First-principles data

Q: What does r2SCAN+rVV10 give for neutral antisite Ge on the Sn sublattice (GeSn) (2-fold site) in monoclinic Sn2Ge2STe3 (space group Pm) (32-atom cell)?
A: The calculated largest eigenvalue gap in the neighborhood of the Fermi level is 0.578 eV and the calculated occupied-unoccupied gap is 0.578 eV.

Task: estimate the GGA-PBEsol result for the (001) facet of cubic TaSi (space group P213) (7.5 Å film).
Answer: density of states N(E) averaged over approximately EF ± 0.2 eV 0.515 states/eV per atom

Q: What does r2SCAN+rVV10 give for a Sb dopant on a Sn site (SbSn) in monoclinic Na2CoSnO4 (space group P2/m) (1 in 4)?
A: The total magnetization of the cell is 11.06 μB and the maximum spin magnetic moment on a single atom is 2.491 μB.

Task: estimate the HSE result for Mn substituting for Ag in K2AgAs (space group Cmcm) (25% Mn) (remark: doubtful).
Answer: calculated largest eigenvalue gap in the neighborhood of the Fermi level 0.696 eV

Task: estimate the r2SCAN+SOC result for a neutral Pt-site vacancy (VPt) (site 2 of 3) in tetragonal La2Pt4InSi3 (space group P-4m2) (30-atom cell).
Answer: density of states N(E) averaged over approximately EF ± 0.4 eV 0.462 states/eV per atom

Q: What does r2SCAN-L give for tetragonal Co4Pt5Cu (space group P4/mmm) (remark: doubtful: it includes the strain energy of another functional's geometry)?
A: The formation energy per atom is -0.1 eV per atom.

Q: What does AM05 give for a Lu dopant on a Pt site (LuPt) in Cr3Si-type Nb3Pt (1 in 8) (remark: doubtful: it includes the strain energy of another functional's geometry)?
A: The substitution energy is 2.9 eV.

Task: estimate the MACE-MPA-0 (machine-learned potential) result for monoclinic Ba3SrCu2As2O2 (space group Pm).
Answer: bulk modulus B0 50 GPa

Task: estimate the LDA result for the (101) surface of MoSi2-type Ti2Pd (space group I4/mmm) (14.7 Å film) (remark: doubtful: it includes the strain energy of another functional's geometry).
Answer: E_surf 2.4 J/m2

Q: What does r2SCAN+SOC give for the (11-20) facet of rhombohedral Ba2Pt (space group R-3m) (9.0 Å film)?
A: The WF is 2.3 eV.

Q: What does GGA-PBEsol give for the (100) facet of tetragonal CuAl8 (space group I4/mmm) (8.4 Å film)?
A: The WF is 3.9 eV.

Task: estimate the r²SCAN result for the (110) facet of cubic MgTiAuAg (space group F-43m) (11.4 Å film).
Answer: E_surf 1.3 J/m2

Q: What does GGA-PBEsol give for Nb substituting for In in In2Si2O7 (space group C2/m) (1 in 6) (remark: doubtful: the moment doesn't fit the electron count, so bands are partly filled on this k-mesh)?
A: The total magnetization of the cell is 1.332 μB and the maximum spin magnetic moment on a single atom is 0.946 μB.

Q: What does LDA give for a neutral Si-on-Cu antisite in BaCaCu2Si2 (space group P-3m1) (24-atom cell)?
A: The density of states N(E) averaged over approximately EF ± 0.4 eV is 0.527 states/eV per atom.

Task: estimate the r2SCAN+SOC result for the (100) surface of NbSiSb (space group P4/nmm) (7.3 Å film).
Answer: E_surf 1.7 J/m2

Q: What does HISS+SOC give for K2PdS2 (space group Cmc21)?
A: The calculated minimum direct band gap is 3.300 eV.

Task: estimate the BEEF-vdW result for the (100) surface of RhPt2Cu8 (space group C2/m) (12.7 Å film).
Answer: WF 5.3 eV

Task: estimate the rev-vdW-DF2 result for orthorhombic Ti2GeSi3 (space group Pmm2) (remark: doubtful: it includes the strain energy of another functional's geometry).
Answer: formation energy per atom -0.3 eV per atom

Task: estimate the GGA-PBEsol result for orthorhombic TaMn2Co3 (space group Cmmm).
Answer: bulk modulus B0 208 GPa

Task: estimate the r²SCAN result for a Ga dopant on a Hg site (GaHg) in tetragonal AgHg2AlTe4 (space group I-42m) (1 in 8).
Answer: lattice parameter along the a axis 6.512 angstrom, unit cell dimension c 12.45 angstrom, mean distance between the dopant and its 4 nearest neighbours 2.712 angstrom and change in cell volume per atom -0.222 %

Task: estimate the HSE06+D3 result for a two-dimensional structure of tetragonal ZrOTe (space group P4/nmm) (2 layers).
Answer: electron band mass 0.95 m0

Task: estimate the r²SCAN result for the (100) facet of tetragonal LaRuAsO (space group P4/nmm) (4.1 Å film).
Answer: calculated minimum direct band gap 0.298 eV

Task: estimate the HSE result for the (001) surface of BaLa2SnO6 (space group P21/c) (17.4 Å film).
Answer: average nearest-neighbor distance ⟨dNN⟩ 2.176 angstrom, slab thickness between the outermost nuclei 17.07 angstrom and shortest interatomic distance 2.013 angstrom

Q: What does r²SCAN give for the (100) surface of WSi2C3 (space group I-4m2) (7.8 Å film)?
A: The E_surf is 1.8 J/m2.